First-principles data

r2SCAN molecular dynamics predicts that the recoil ejection of Cl from the surface of initially bare monoclinic HfO2(-111), then modified (added HCl: 3.1 per nm²) (one trajectory with 6.016 eV imparted along the outward normal to the topmost atom, Cl, held to the surface by 1 Cl-Hf bond, 1.31 nm² surface cell at 0 K) (remark: the fragment may still share charge with the slab where its flight was stopped) has a restoring force on Cl at 10.3 fs of 1.87 eV/Å, a restoring force on Cl at 19.3 fs of 1.68 eV/Å, a restoring force on Cl at 29.8 fs of 1.29 eV/Å, a restoring force on Cl at 41.8 fs of 0.95 eV/Å and a restoring force on Cl at 53.8 fs of 0.72 eV/Å.

PBEsol on HSE06 geometries predicts that a Si dangling bond (backed by three Si) (charge 0; spin moment 1 μB; 0.6 Å into the Si from the Si/SiO2 interface at the channel's lower face; nearest its centre are Si at 0.0 Å, Si at 2.3 Å and Si at 2.3 Å) in a stack of HfO2/SiO2 on Si(001) (model 2) (remark: atoms' shifts narrowly missed their lab check; one small model of the interface) has an initial-state Si 2p binding energy shift due to the defect, for a single atom 3.5 Å from the defect centre of 0.03 eV, an initial-state O 1s binding energy shift due to the defect, for a single atom 3.5 Å from the defect centre of 0.02 eV, an initial-state Si 2p binding energy shift due to the defect, for a single atom 3.7 Å from the defect centre of 0.00 eV, an initial-state Si 2p binding energy shift due to the defect, for a single atom 3.8 Å from the defect centre of -0.01 eV, an initial-state ΔBE(Si 2p) due to the defect (avg. of 3 atoms, 4.0 Å from defect center) of 0.00 eV and an initial-state ΔBE(Si 2p) due to the defect (avg. of 3 atoms, 4.1 Å from defect center) of 0.02 eV.